Crystal & System & Theory & Remark & Thermochemical threshold energy at 0 K [eV] \\
\hline
gas-phase dissociative ionization e⁻ + Ni(OH)(iPr-amd) → Ni(iPr-amd) + OH⁺ + 2 e⁻ & iPr-amd: N,N'-diisopropylacetamidinato & PBE0-D3(BJ)//ωB97X-D3(BJ) & not checked against measurements & 16.83 \\
gas-phase dissociative ionization e⁻ + W(CO)4(thf) → W(CO)3(thf)⁺ + CO + 2 e⁻ & thf: tetrahydrofuran & ωB97M-V//ωB97X-D3(BJ) & not checked against measurements; far from the other functionals & 8.36 \\